DFT results

HgI2, sheet
functional: DFT-LDA
ionization potential: 6.19 eV

WMoO6, sheet, +4.5% biaxial strain in its plane
functional: r2SCAN meta-GGA
remark: doubtful
ionization potential: 9.40 eV

GeS, ultrathin sheet
functional: rev-vdW-DF2
ionization potential: 5.28 eV

InGa5Te6, ultrathin sheet, -2.4% in-plane biaxial strain
functional: PBE0@PBE
ionization potential: 5.53 eV

BiSbSeTe2, sheet
functional: DFT (PBE)
remark: doubtful
ionization potential: 5.74 eV

InSbS3, sheet
functional: DFT (PBE)
remark: doubtful
ionization potential: 6.28 eV

HfS3, ultrathin sheet
functional: DFT-LDA
ionization potential: 6.06 eV

TiBr2, ultrathin sheet
functional: PBEsol+SOC
ionization potential: 4.41 eV

BP, ultrathin sheet
functional: DFT (PBEsol)
ionization potential: 5.16 eV

Bi2InSbSe6, ultrathin sheet
functional: DFT-LDA
remark: doubtful
ionization potential: 6.03 eV

ZrS2, sheet
functional: DFT (PBEsol)
ionization potential: 6.37 eV

WMoS4, sheet, +0.5% biaxial strain in its plane
functional: HSE06@PBE
ionization potential: 6.02 eV